Task: estimate the r²SCAN+U result for Cr1 Mn2 O6 (P-31m, trigonal).
Answer: orbital-resolved DOS at E_F for Mn 3d (eV⁻¹ per Mn atom) 0.068, orbital-resolved DOS at E_F for Cr 3d (eV⁻¹ per Cr atom) 0.57 and orbital-resolved DOS at E_F for O 2p (eV⁻¹ per O atom) 0.25

Task: estimate the DFT (r2SCAN) result for Hf1 Mg1 Ni2 (Fm-3m, cubic).
Answer: orbital-resolved DOS at E_F for Hf 5d (eV⁻¹ per Hf atom) 0.78 and orbital-resolved DOS at E_F for Ni 3d (eV⁻¹ per Ni atom) 0.55

Task: estimate the DFT (r2SCAN) result for Cu1 Hf3 (Pm-3n, cubic).
Answer: orbital-resolved DOS at E_F for Hf 5d (eV⁻¹ per Hf atom) 1.17 and orbital-resolved DOS at E_F for Cu 3d (eV⁻¹ per Cu atom) 0.12

Task: estimate the DFT (r2SCAN) result for Fe4 Nb1 Ti1 (F-43m, cubic).
Answer: orbital-resolved DOS at E_F for Ti 3d (eV⁻¹ per Ti atom) 0.89, orbital-resolved DOS at E_F for Nb 4d (eV⁻¹ per Nb atom) 1.18 and orbital-resolved DOS at E_F for Fe 3d (eV⁻¹ per Fe atom) 0.57

Task: estimate the DFT (r2SCAN) result for Al1 Y1 Zn2 (Cmcm, orthorhombic).
Answer: orbital-resolved DOS at E_F for Y 4d (eV⁻¹ per Y atom) 1.07, orbital-resolved DOS at E_F for Zn 3d (eV⁻¹ per Zn atom) 0.013 and orbital-resolved DOS at E_F for Al 3p (eV⁻¹ per Al atom) 0.37

Task: estimate the DFT (r2SCAN) result for Pt5 Ta1 Ti4 (P4/mmm, tetragonal).
Answer: orbital-resolved DOS at E_F for Ti 3d (eV⁻¹ per Ti atom) 0.79, orbital-resolved DOS at E_F for Ta 5d (eV⁻¹ per Ta atom) 0.73 and orbital-resolved DOS at E_F for Pt 5d (eV⁻¹ per Pt atom) 0.23

Q: What does DFT (r2SCAN) give for Au1 Hf4 Zn1 (P4/mmm, tetragonal)?
A: The orbital-resolved DOS at E_F for Hf 5d (eV⁻¹ per Hf atom) is 0.58, the orbital-resolved DOS at E_F for Au 5d (eV⁻¹ per Au atom) is 0.070 and the orbital-resolved DOS at E_F for Zn 3d (eV⁻¹ per Zn atom) is 0.014.

Q: What does DFT (r2SCAN) give for Ti3TaSn2 (Cmmm)?
A: The orbital-resolved DOS at E_F for Ti 3d (eV⁻¹ per Ti atom) is 0.87, the orbital-resolved DOS at E_F for Ta 5d (eV⁻¹ per Ta atom) is 0.46, the orbital-resolved DOS at E_F for Sn 5s (eV⁻¹ per Sn atom) is 0.015 and the orbital-resolved DOS at E_F for Sn 5p (eV⁻¹ per Sn atom) is 0.14.